Computed values

formula, space group, system, functional, remark, result
the gas-phase reaction N(CH3)3 → CH3N(CH2)CH3 + H, -, -, r²SCAN+rVV10//PBE0-D3(BJ), not checked against measurements, molar enthalpy of reaction at 298 K 366.0 kJ/mol
HfZrO4, Pc, "F–F complex (F(O)–F(O)), polar o-phase, Hf/Zr on alternating (001) planes, q = -2, first O site: 2 × Zr at 2.04–2.16 Å, 1 × Hf at 2.13 Å, second O site: 2 × Zr at 2.03–2.16 Å, 1 × Hf at 2.13 Å", r2SCAN, "such values missed their lab check, which had only other elements", Hf 4f E_B(defective) − E_B(pristine) in the initial-state picture for an atom 4.4 Å from the defect centre -0.89 eV; Zr 3d E_B(defective) − E_B(pristine) in the initial-state picture for an atom 4.9 Å from the defect centre -0.38 eV
the aqueous reaction Si(OH)2(NH2)(N(SiH3)2) + H2O → Si(OH)3(NH2) + SiH3(NHSiH3), -, "undissociated molecules at 1 mol/L in pure water, no explicit solvent", LC-ωPBE-D3(BJ)/SMD//B3LYP-D4, checked against only a few measurements, Gibbs free energy of reaction at 25 °C -34.6 kJ/mol
interstitial C segregated to the NiAl(110)/α-quartz SiO2(0001) interface with O termination of the SiO2, -, "1 solute per 1.74 nm², 15:8 surface unit cell match, twist angle 30°, SiO2 strain 2.9% and 0.8%", r2SCAN, "not checked against measurements; an idealized interface, with no sites tried inside the SiO2; the partner has distorted; the conductor would break within itself first; the fracture surfaces are metastable; the bare oxygen-rich face may have a lower form", surface segregation energy of an interstitial solute from bulk NiAl onto the NiAl fracture surface (< 0 when bound) -2.68 eV
"fluorinated wurtzite ZnO(10-10), with 11.9 F per nm²", -, "Cl atom (bonded to 3 Zn of the surface) of reacted MoO2Cl2 (split into ClMoO2 (on F, O and Zn) and Cl (on Zn)), coverage 0.75 × 10¹⁴ cm⁻²", r²SCAN ΔSCF on r²SCAN+rVV10 geometries, "its lab check passed, but had no case like this; the surface is metastable, as it has a lower form; other products may be lower", Cl 2p3/2 core-electron binding energy (CEBE) from the adsorbate-free substrate's vacuum level on a scale anchored to one measured line 205.97 eV
CH3CH2OH(a) → CH3CH2O(a) + H(a) on the Ir(111) surface with a preadsorbed fluorine density of 11.6 atoms/nm², -, slab area 1.03 × 10⁻¹⁴ cm² per cell, optB88-vdW//rev-vdW-DF2, the same calculation in rev-vdW-DF2 missed its lab check on clean surfaces' barriers, "activation energy from the adsorbed reactant 1.63 eV; reverse barrier height, E_b,rev, from products at infinite separation on the surface 0.92 eV; difference in gas-referenced transition-state energy between the covered and clean surfaces (covered − clean) -0.53 eV"
Ca3Ir4Ge4, I-43m, r2SCAN-optimized geometry, r²SCAN + spin-orbit coupling + Boltzmann transport with a constant mean free path, the same calculation in r2SCAN missed its lab check, 1/(e·abs(mean R_H)) at 295 K 27.8 ×10²² cm⁻³; Hall mobility at 295 K normalized to a 1 nm mean free path 0.0678 cm²/Vs
clean MgO(100) surface, -, "Al atom (bonded to 3 C, and to O of the surface) of intact adsorbed AlMe3, coverage 0.71 × 10¹⁴ cm⁻²", r²SCAN ΔSCF on r²SCAN+rVV10 geometries, "its lab check passed, but had no case like this; its calibration, in a metal, may not carry over", Al 2p3/2 core-electron binding energy (CEBE) from the adsorbate-free substrate's vacuum level on a scale anchored to one measured line 76.88 eV
amorphous Si2N2O, -, "reaction Si-O + H2O → Si-OH + H-O of one molecule with one Si-O bond, mean over 3 typical bonds", rev-vdW-DF2 on r²SCAN+rVV10 geometries, the same calculation in r2SCAN+rVV10 missed its lab check on reaction energies; a learned potential made the glass; at some sites the attacked bond doesn't fully break, "reaction energy ΔE referenced to the isolated molecule and the bare glass, negative if favorable 1.33 eV"
[B(C2O4)(OH)(H2O)] dissolved in water, -, "tetrahedral, singlet, ligand bound by 2 carboxyl O; ligand, in any protonation state: oxalate", B3LYP-D4/C-PCM with no outer waters, -, r(O–H) for the most positive H 0.977 Å; vibrational zero-point energy 190.2 kJ/mol; CN_B 4
"hydroxylated m-ZrO2(-111), bridging OH coverage 4.5 nm⁻²", -, "pyridine adsorbed, 1.33 nm² of surface per supercell", r²SCAN+rVV10, includes a rearrangement of the surface, "d(N_ads–Zr_surf), shortest 2.48 Å; q_Bader of the adsorbed molecule 0.06 e"
4H-SiC, -, "complex of interstitial H and vanadium at the Si position, 4H polytype, charge 0, Cs symmetry, local vibrational mode: the 3rd highest of 3, in a phonon gap", r2SCAN, -, kinetic energy distribution (KED) fraction for the H atom in the defect 0.35; fraction of the mode's kinetic energy on a nearby Si atom 0.08; vibration angle of the defect's H atom with respect to the c-axis 89 °
W, Im-3m, "in biaxial tension in (110), equal strains in the plane, free along its normal", r2SCAN, past the first instability in r2SCAN, minimum acoustic tensor eigenvalue ρv² under 10% biaxial strain -10.6 GPa
"m-HfO2(-111), clean before modification, with 0.8 O nm⁻² converted to 2 Br each", -, "periodic surface cell, 1.31 nm² in area", RPBE//r²SCAN+rVV10, -, "vacuum-level shift ΔE_vac from the unmodified surface, with the slab-interior potential as reference 0.41 eV"
Pt2Al3, P-3m1, 0.2 at% Al above stoichiometry, PBEsol + transition-state theory with r²SCAN vibrations, the same calculation in r2SCAN missed its lab check on diffusion in compounds; a lower path may exist, activation energy for net-transport (non-tracer) diffusion of whole formula units in the basal plane at 300 °C 2.62 eV; log10 of the mass-transport (not tracer) diffusion coefficient of whole formula units in cm²/s at 100 °C in the basal plane -39.1; log10 of the mass-transport (not tracer) diffusion coefficient of whole formula units in cm²/s at 300 °C in the basal plane -26.8; log10 of the mass-transport (not tracer) diffusion coefficient of whole formula units in cm²/s at 400 °C in the basal plane -23.3
Cl substituting for Sc at the Σ3 (112)[1-10] symmetric tilt grain boundary in L12 Al3Sc, -, solute coverage of 0.61 nm⁻², r2SCAN, not checked against measurements, segregation energy from the same sort of site in bulk Al3Sc (negative if bound) at the most stable site -2.00 eV
Ru(0001) slab with an adatom, -, "reaction Ru* + 3 HCOOH(g) → Ru(HCOO)3(g) + 1.5 H2(g) at the added Ru atom (originally bonded to 3 Ru), periodic surface cell, 1.57 nm² in area", r²SCAN+rVV10, not checked against measurements, "overall reaction energy, normalised to the number of atoms removed 0.58 eV"
"V_O filled by one H in amorphous In-Zn-O, In:Zn = 1:2", -, -, r2SCAN, a learned potential made the glass; not checked against measurements; in r2SCAN it would probably ionise first at some sites, "std. dev. over sites of the lowest single-hop barrier, H from metal to hydroxyl, charge +1 0.46 eV; σ of the lowest single-hop E_m over sites (H transfer from metal to metal, charge +1) 0.67 eV"
the reaction Si2H6* → 2 SiH3* on Rh(111) precovered with 4.0 Cl per nm², -, 1.01 nm² cell, harmonic transition-state theory on r²SCAN+rVV10//rev-vdW-DF2, "the same calculation in rev-vdW-DF2 missed its lab check on clean surfaces' barriers; it may split as it lands; the path may rise further; only an estimate, as no saddle converged; the slab's lower magnetic state isn't used; further bonds break past the saddle", "200 °C forward rate constant, log10(k/s⁻¹) 11.7; 300 °C forward rate constant, log10(k/s⁻¹) 11.7; 400 °C forward rate constant, log10(k/s⁻¹) 11.7"
reaction Mo(CH2CHCHCH2)3(g) + 3 chd(g) → Mo(s) + 3 cyclo[CH2CH2CH2CH2CHCH](g) + 3 CH2CHCCH(g), -, "chd: 1,3-cyclohexadiene", optB88-vdW//rev-vdW-DF2, "this method missed its lab check, putting depositions too far uphill", "electronic energy of reaction 2.74 eV; ΔG_rxn (200 °C, each gas at 1 bar) 0.54 eV; ΔG_rxn (300 °C, each gas at 1 bar) 0.11 eV; ΔG_rxn (400 °C, each gas at 1 bar) -0.32 eV"
"H_i in a melt-quenched a-InGaZnO4 model, dT/dt = -3 K/ps during the quench", -, "168-atom supercell, sample 5, E_F at the CBM, referenced to ½H2", HSE06 (relaxed in HSE06), a learned potential made the glass; not checked against measurements, "formation energy of the energetically most favourable site, charge +1 -0.78 eV; minimum E_form over sites (q = -1, non-hydride structures omitted at q = -1) 0.63 eV"
amorphous In-Ga-Zn oxide (In:Ga:Zn = 1:3:2), -, "O atom (bonded to 1 In, 1 Ga and 1 Zn; 3.36 Å from the defect) at interstitial H (charge -1; as H on metal; nearest metals Ga at 1.6 Å, Zn at 2.0 Å, Ga at 2.6 Å, Ga at 2.9 Å and Ga at 3.0 Å)", LAK on r²SCAN geometries, such values missed their lab check; a learned potential made the glass; usually not the lowest form at this charge, ¹⁷O C_Q 4.35 MHz
unimolecular decomposition GeOF⁻ → O + GeF⁻ in vacuum, -, -, ωB97M-V//ωB97X-D3(BJ), not checked against measurements, 0 K dissociation energy 6.36 eV
clean (110) face of GaSb, -, "reaction In (adatom) + Ga (top layer) → In (top layer) + Ga (adatom) (an adatom's exchange into the top layer), slab model with a 1.58 nm² lateral cell", RPBE//r²SCAN+rVV10, not checked against measurements, energy of reaction 0.33 eV